{"compound": "non-crystalline In–Ga–Zn oxide with [In]:[Ga]:[Zn] = 2:3:1", "system": "Ga atom (bonded to 5 O; 2.57 Å from the defect) at an O vacancy (charge +2; the missing O was bonded to 2 In and 2 Ga; nearest metals Ga at 2.4 Å, In at 2.5 Å, Ga at 2.6 Å, In at 2.9 Å and In at 3.6 Å)", "method": "r2SCAN", "remark": "not checked against measurements; a learned potential made the glass; without the cell's charged background, about 0.2 eV higher per unit of positive charge; with the core hole its sign may differ", "initial-state Ga 1s binding-energy shift (relative to its element's mean in the defect-free film) [eV]": 0.08, "initial-state Ga 1s binding-energy shift (relative to the same atom without the defect) [eV]": 0.22}
{"compound": "non-crystalline In–Ga–Zn oxide with [In]:[Ga]:[Zn] = 1:1:2", "system": "Ga atom (bonded to 4 O; 3.22 Å from the defect) at an O vacancy holding one H (charge +1; as H on metal; the missing O was bonded to 1 In, 1 Ga and 2 Zn; nearest metals Ga at 1.8 Å, Zn at 2.2 Å, In at 2.5 Å, Zn at 2.9 Å and Ga at 3.2 Å)", "method": "r2SCAN", "remark": "not checked against measurements; a learned potential made the glass; without the cell's charged background, about 0.2 eV higher per unit of positive charge; with the core hole its sign may differ", "initial-state Ga 1s binding-energy shift (relative to its element's mean in the defect-free film) [eV]": 0.11, "initial-state Ga 1s binding-energy shift (relative to the same atom without the defect) [eV]": -0.13}